First-principles data

r2SCAN meta-GGA run on orthorhombic Mo2C finished: superconducting gap variation across the Fermi surface (r2SCAN, SOC-corrected where applicable) = 29 %, intrinsic London penetration depth from r²SCAN, with any correction for spin-orbit coupling = 55 nm, intrinsic coherence length ξ_0 (r²SCAN, SOC-corrected where applicable) = 56 nm, λ × mean-squared phonon energy from r2SCAN (SOC correction included, if any) = 765 meV², logarithmic average phonon frequency ω_log in r2SCAN, including any spin-orbit correction = 23.3 meV
r2SCAN meta-GGA run on rock-salt TiN (Fm-3m) finished: superconducting gap variation across the Fermi surface (r2SCAN, SOC-corrected where applicable) = 36 %, intrinsic London penetration depth from r²SCAN, with any correction for spin-orbit coupling = 33 nm, intrinsic coherence length ξ_0 (r²SCAN, SOC-corrected where applicable) = 49 nm, λ × mean-squared phonon energy from r2SCAN (SOC correction included, if any) = 1271 meV², logarithmically averaged phonon energy ħω_log = 33.6 meV
r2SCAN meta-GGA run on GaNb3N (Cmcm, no. 63) finished: superconducting gap variation across the Fermi surface (r2SCAN, SOC-corrected where applicable) = 37 %, intrinsic London penetration depth from r²SCAN, with any correction for spin-orbit coupling = 66 nm, intrinsic coherence length ξ_0 (r²SCAN, SOC-corrected where applicable) = 115 nm, λ × mean-squared phonon energy from r2SCAN (SOC correction included, if any) = 512 meV², logarithmic average phonon frequency ω_log in r2SCAN, including any spin-orbit correction = 21.3 meV
r2SCAN meta-GGA run on spinel Rh2CuS4 finished: superconducting gap variation across the Fermi surface (r2SCAN, SOC-corrected where applicable) = 28 %, intrinsic London penetration depth from r²SCAN, with any correction for spin-orbit coupling = 133 nm, intrinsic coherence length ξ_0 (r²SCAN, SOC-corrected where applicable) = 48 nm, λ × mean-squared phonon energy from r2SCAN (SOC correction included, if any) = 324 meV², logarithmic average phonon frequency ω_log in r2SCAN, including any spin-orbit correction = 16.0 meV
r2SCAN meta-GGA run on BaZnIn (C2/m) finished: superconducting gap variation across the Fermi surface (r2SCAN, SOC-corrected where applicable) = 29 %, intrinsic London penetration depth from r²SCAN, with any correction for spin-orbit coupling = 83 nm, intrinsic coherence length ξ_0 (r²SCAN, SOC-corrected where applicable) = 47 nm, λ × mean-squared phonon energy from r2SCAN (SOC correction included, if any) = 79 meV², logarithmic average phonon frequency ω_log in r2SCAN, including any spin-orbit correction = 7.2 meV, pair-breaking current density in the absence of defects = 31 MA/cm²
r2SCAN meta-GGA run on PdAs3 (Im-3, no. 204) finished: superconducting gap variation across the Fermi surface (r2SCAN, SOC-corrected where applicable) = 52 %, London penetration depth λ_L in the clean limit = 77 nm, intrinsic coherence length ξ_0 (r²SCAN, SOC-corrected where applicable) = 80 nm, λ × mean-squared phonon energy from r2SCAN (SOC correction included, if any) = 245 meV², logarithmic average phonon frequency ω_log in r2SCAN, including any spin-orbit correction = 15.9 meV
r2SCAN meta-GGA run on Ti2ScN2 (Immm, no. 71) finished: superconducting gap variation across the Fermi surface (r2SCAN, SOC-corrected where applicable) = 109 %, London penetration depth λ_L in the clean limit = 61 nm, intrinsic coherence length ξ_0 (r²SCAN, SOC-corrected where applicable) = 86 nm, λ × mean-squared phonon energy from r2SCAN (SOC correction included, if any) = 1069 meV², logarithmic average phonon frequency ω_log in r2SCAN, including any spin-orbit correction = 38.4 meV
Eliashberg theory (on r2SCAN's linear response, with PBEsol's spin-orbit correction) run on AsTeSe4 (C2/m) finished: superconducting gap variation across the Fermi surface (r2SCAN, SOC-corrected where applicable) = 72 %, intrinsic London penetration depth from r²SCAN, with any correction for spin-orbit coupling = 84 nm, intrinsic coherence length ξ_0 (r²SCAN, SOC-corrected where applicable) = 284 nm, λ × mean-squared phonon energy from r2SCAN (SOC correction included, if any) = 81 meV², logarithmic average phonon frequency ω_log in r2SCAN, including any spin-orbit correction = 9.3 meV
r2SCAN meta-GGA run on AlB2 (P6/mmm, no. 191) finished: superconducting gap variation across the Fermi surface (r2SCAN, SOC-corrected where applicable) = 99 %, intrinsic London penetration depth from r²SCAN, with any correction for spin-orbit coupling = 26 nm, intrinsic coherence length ξ_0 (r²SCAN, SOC-corrected where applicable) = 520 nm, λ × mean-squared phonon energy from r2SCAN (SOC correction included, if any) = 1621 meV², logarithmic average phonon frequency ω_log in r2SCAN, including any spin-orbit correction = 47.2 meV
r2SCAN meta-GGA run on Tc2Y2C3 (C2/m, no. 12) finished: superconducting gap variation across the Fermi surface (r2SCAN, SOC-corrected where applicable) = 64 %, intrinsic London penetration depth from r²SCAN, with any correction for spin-orbit coupling = 80 nm, intrinsic coherence length ξ_0 (r²SCAN, SOC-corrected where applicable) = 294 nm, λ × mean-squared phonon energy from r2SCAN (SOC correction included, if any) = 729 meV², logarithmic average phonon frequency ω_log in r2SCAN, including any spin-orbit correction = 24.6 meV
r2SCAN meta-GGA run on Al2Ti4ON (P-3m1, no. 164) finished: superconducting gap variation across the Fermi surface (r2SCAN, SOC-corrected where applicable) = 104 %, intrinsic London penetration depth from r²SCAN, with any correction for spin-orbit coupling = 78 nm, intrinsic coherence length ξ_0 (r²SCAN, SOC-corrected where applicable) = 193 nm, λ × mean-squared phonon energy from r2SCAN (SOC correction included, if any) = 603 meV², logarithmic average phonon frequency ω_log in r2SCAN, including any spin-orbit correction = 30.4 meV
r2SCAN meta-GGA run on In2S (P-3m1, no. 164) finished: superconducting gap variation across the Fermi surface (r2SCAN, SOC-corrected where applicable) = 32 %, intrinsic London penetration depth from r²SCAN, with any correction for spin-orbit coupling = 58 nm, intrinsic coherence length ξ_0 (r²SCAN, SOC-corrected where applicable) = 81 nm, λ × mean-squared phonon energy from r2SCAN (SOC correction included, if any) = 154 meV², logarithmic average phonon frequency ω_log in r2SCAN, including any spin-orbit correction = 9.5 meV, pair-breaking current density in the absence of defects = 37 MA/cm²